Task: estimate the r²SCAN+rVV10 result for Sn₂RbCsI₄Br₂ (space group No. 4).
Answer: acceptor ionisation energy in the hydrogen-like model 0.7 meV, effective Bohr radius of a hydrogenic acceptor 164.0 Å, hydrogenic donor binding energy 1.8 meV, orbit radius of a donor electron in the hydrogenic model 60.8 Å and static dielectric constant for point-charge screening 64.7

Q: What does r²SCAN+rVV10 give for BeZn₂CdTe₄ (space group No. 111)?
A: The acceptor ionisation energy in the hydrogen-like model is 48.8 meV, the effective Bohr radius of a hydrogenic acceptor is 14.4 Å, the hydrogenic donor binding energy is 24.9 meV, the orbit radius of a donor electron in the hydrogenic model is 28.7 Å and the static dielectric constant for point-charge screening is 10.1.

Q: What does r²SCAN+rVV10 give for InLa₄K₃Se₈ (space group No. 166)?
A: The acceptor ionisation energy in the hydrogen-like model is 21.3 meV, the effective Bohr radius of a hydrogenic acceptor is 18.4 Å, the hydrogenic donor binding energy is 48.7 meV, the orbit radius of a donor electron in the hydrogenic model is 8.5 Å and the static dielectric constant for point-charge screening is 18.8.

Q: What does r²SCAN+rVV10 give for Li2Pb2TeSe2 (space group R-3m)?
A: The acceptor ionisation energy in the hydrogen-like model is 3.1 meV, the effective Bohr radius of a hydrogenic acceptor is 52.5 Å, the hydrogenic donor binding energy is 4.2 meV, the orbit radius of a donor electron in the hydrogenic model is 36.5 Å and the static dielectric constant for point-charge screening is 44.3.

Task: estimate the r²SCAN+rVV10 result for 2H-MoS₂.
Answer: acceptor ionisation energy in the hydrogen-like model 85.6 meV, hydrogenic donor binding energy 72.3 meV, orbit radius of a donor electron in the hydrogenic model 9.0 Å and static dielectric constant for point-charge screening 11.1

Q: What does r2SCAN give for In₂Y₃KSe₆ (space group No. 12)?
A: The acceptor ionisation energy in the hydrogen-like model is 9.8 meV, the effective Bohr radius of a hydrogenic acceptor is 27.1 Å and the static dielectric constant for point-charge screening is 27.4.

Q: What does r2SCAN give for NbSb₃O₈ (space group No. 2)?
A: The acceptor ionisation energy in the hydrogen-like model is 23.5 meV, the effective Bohr radius of a hydrogenic acceptor is 8.2 Å, the hydrogenic donor binding energy is 6.7 meV, the orbit radius of a donor electron in the hydrogenic model is 28.8 Å and the static dielectric constant for point-charge screening is 38.4.

Task: estimate the r2SCAN result for Sn₂K₂O₃ (space group No. 199).
Answer: acceptor ionisation energy in the hydrogen-like model 51.5 meV, effective Bohr radius of a hydrogenic acceptor 15.8 Å, hydrogenic donor binding energy 240.1 meV, orbit radius of a donor electron in the hydrogenic model 3.4 Å and static dielectric constant for point-charge screening 8.9